DFT results

When Cu4LaPd (F-43m, no. 216) (cell parameters taken from LaPt4Pd) is calculated with r2SCAN, the mean distance to the nearest neighbour is 2.796 Å and the mean distance from the Cu site to its 6 nearest neighbours is 2.684 Å.

We ran HSE06 on AlB3Ga2N2P4 (Cm, no. 8) (ε_biax = +1.5% in the (001) plane, all other strains zero) and found that its mean distance to the nearest neighbour is 1.882 Å, its shortest distance from Al to its first shell of neighbours is 2.222 Å and its longest distance from Al to its first shell of neighbours is 2.277 Å.

When ScSi2 (P21/m, no. 11) (cell parameters taken from TiSi2) is calculated with r2SCAN, the mean distance to the nearest neighbour is 2.478 Å and the mean distance from the Sc site to its 10 nearest neighbours is 2.658 Å.

When CdCu2GeSe3Te (Cm, no. 8) (under uniaxial strain of +1% in the [010] direction, other dimensions fixed) is calculated with r2SCAN, the mean distance to the nearest neighbour is 2.472 Å, the shortest distance from Se to its first shell of neighbours is 2.418 Å and the longest distance from Se to its first shell of neighbours is 2.698 Å.

When CdHg4S3Te2 (R3m, no. 160) (cell parameters taken from MgHg4S3Te2) is calculated with r2SCAN, the mean distance to the nearest neighbour is 2.629 Å and the mean distance from the Cd site to its 4 nearest neighbours is 2.775 Å.

We ran r2SCAN on B2NP (Pmc21) (+3.6% biaxial strain in the (001) plane, other dimensions held) and found that its mean distance to the nearest neighbour is 1.740 Å, its shortest distance from P to its first shell of neighbours is 1.939 Å and its longest distance from P to its first shell of neighbours is 2.023 Å.

When γ-CsI3Pb (ε_biax = +1% in the (001) plane, all other strains zero) is calculated with HSE06, the mean distance to the nearest neighbour is 3.352 Å, the shortest distance from Cs to its first shell of neighbours is 3.995 Å and the longest distance from Cs to its first shell of neighbours is 4.578 Å.

We ran r2SCAN on AlFe (Imma, no. 74) (ε_biax = +3% in the (001) plane, all other strains zero) and found that its mean distance to the nearest neighbour is 2.513 Å, its shortest distance from Fe to its first shell of neighbours is 2.420 Å and its longest distance from Fe to its first shell of neighbours is 3.228 Å.

We ran HSE06 on CdPb4S3Se2 (I4mm, no. 107) (cell parameters taken from Pb4MgS3Se2) and found that its mean distance to the nearest neighbour is 2.812 Å and its mean distance from the Cd site to its 6 nearest neighbours is 2.894 Å.

When Cu3Mo4Pt (Cmm2, no. 35) (cell parameters taken from Mo4Ir3Pt) is calculated with r2SCAN, the mean distance to the nearest neighbour is 2.662 Å and the mean distance from the Cu site to its 12 nearest neighbours is 2.752 Å.

When Mo4W5 (I4/mmm, no. 139) (ε_biax = -3% in the (100) plane, all other strains zero) is calculated with r2SCAN, the mean distance to the nearest neighbour is 2.679 Å, the shortest distance from Mo to its first shell of neighbours is 2.677 Å and the longest distance from Mo to its first shell of neighbours is 2.686 Å.

We ran r2SCAN on C2HfTi (Pmmn, no. 59) (cell parameters taken from HfZrC2) and found that its mean distance to the nearest neighbour is 2.306 Å and its mean distance from the Ti site to its 6 nearest neighbours is 2.315 Å.

When N2NbTi (Pmc21, no. 26) (cell parameters taken from NbMoN2) is calculated with r2SCAN, the mean distance to the nearest neighbour is 2.192 Å and the mean distance from the Ti site to its 6 nearest neighbours is 2.192 Å.

We ran HSE06 on BrClH2K4 (P2/m, no. 10) (ε_biax = +3% in the (001) plane, all other strains zero) and found that its mean distance to the nearest neighbour is 3.073 Å, its shortest distance from K to its first shell of neighbours is 3.010 Å and its longest distance from K to its first shell of neighbours is 3.263 Å.

When epsilon-FeSi-type NiSi (under uniaxial strain of +2.4% in the [001] direction, other dimensions fixed) is calculated with r2SCAN, the mean distance to the nearest neighbour is 2.351 Å, the shortest distance from Ni to its first shell of neighbours is 2.351 Å and the longest distance from Ni to its first shell of neighbours is 2.459 Å.

We ran r2SCAN on Cd3MgO8Pb2 (R-3m, no. 166) (cell parameters taken from MgCd3Sn2O8) and found that its mean distance to the nearest neighbour is 2.095 Å and its mean distance from the Pb site to its 4 nearest neighbours is 2.060 Å.